Computed values

Compound	Symmetry	Functional	Result
CuAsOSe	P21, No. 4	r2SCAN	hull distance 83 meV per atom; E_coh 3.59 eV per atom; crystal density 5.20 g/cm3
ZrFe4Ag	F-43m, No. 216	r2SCAN	abs. cross section per particle volume (small sphere in water, 400–700 nm) 16 μm²/μm³; abs. cross section per particle volume (small sphere in water, 700–1350 nm) 4.0 μm²/μm³
Zr6WIr5	Immm, No. 71	r2SCAN	abs. cross section per particle volume (small sphere in water, 400–700 nm) 13 μm²/μm³; abs. cross section per particle volume (small sphere in water, 700–1350 nm) 4.8 μm²/μm³
Y2Au2Bi	P4/mbm, No. 127	r²SCAN+rVV10	avg. Bader charge (Y) 1.77 e; avg. Bader charge (Au) -1.49 e; avg. Bader charge (Bi) -0.56 e
YPt4	Imma, No. 74	r2SCAN	elastic stiffness constant C11 268 GPa; elastic stiffness constant C12 143 GPa; elastic stiffness constant C13 195 GPa; elastic stiffness constant C22 259 GPa; elastic stiffness constant C23 109 GPa; elastic stiffness constant C33 312 GPa
SrCu2In3	Cmcm, No. 63	r2SCAN	real permittivity ε′ at 633 nm -1.6; dielectric loss factor ε″ at 633 nm wavelength 30
HfZr3Sb2	P-4m2, No. 115	r2SCAN	avg. Bader charge (Hf) 0.55 e; avg. Bader charge (Zr) 1.04 e; avg. Bader charge (Sb) -1.84 e
K2BaZn3F12	R-3m, No. 166	r2SCAN	N_5d(EF) of Ba in states/(eV·Ba atom) 0.006; N_3d(EF) of Zn in states/(eV·Zn atom) 0.36; N_2p(EF) of F in states/(eV·F atom) 0.21
CaMn(SeO4)2	R-3, No. 148	r²SCAN+U	net magnetization 0.42 μB per atom
LuPdZn	P-62m, No. 189	r2SCAN	density of electronic states at εF 0.66 per eV per atom
Sc6C2Sb3	I4/mmm	r2SCAN	L* 69; colour parameter a* 1; yellowness (b*) -3; C* 3
Ba3Pt2	P-3m1, No. 164	r2SCAN	ρλ along the worst axis 26.6 ×10⁻¹⁶ Ω m²